{"compound": "dried amorphous SiO2 surface with strained, exposed Si and a free OH density of 1.4 nm⁻²", "system": "C atom (in C5H7O2; bonded to O and 2 C; one of 2 alike) of reacted acetylacetone (enol) (split into C5H7O2 (on Si) and H (on O)), at a coverage of 0.69/nm²", "method": "PBEsol ΔSCF on r2SCAN+rVV10 geometries", "remark": "not checked against measurements; one small patch, and a learned potential made the glass; the surface is metastable, as it has a lower form; other products may be lower; less sure, as electrons probably drifted into a level that the hole pulls down", "C 1s core-level shift relative to C bonded to O and 2 C in gas-phase Hacac (heavy-atom neighbors at 1.25, 1.43 and 1.50 Å) [eV]": 0.65}
{"compound": "Ir(111) with a quarter monolayer of O adsorbed at fcc hollows in a (2×2) pattern", "system": "C atom (in C2H5; bonded to 2 H and C, and to O of the surface) of reacted GaEt3 (split into C2H5Ga (on Ir and O), C2H5 (on O) and C2H5 (on Ir)), at a coverage of 0.98/nm²", "method": "PBEsol ΔSCF on r2SCAN+rVV10 geometries", "remark": "not checked against measurements; other products may be lower", "core-level C 1s binding-energy shift (relative to C bonded to 2 H, C and Ga in gaseous GaEt3, after adding the adsorbate-free surface's work function) [eV]": 1.50}